DFT results

compound  case  functional  remark  ¹⁷O quadrupolar coupling constant C_Q [MHz]  electric-field-gradient (EFG) asymmetry η
non-crystalline InGaZnO4  O atom (bonded to 2 In and 2 Zn at 1.90 to 2.35 Å), defect-free quenched configuration #8  DFT (r2SCAN)  such values missed their lab check; a learned potential made the glass  3.02  0.77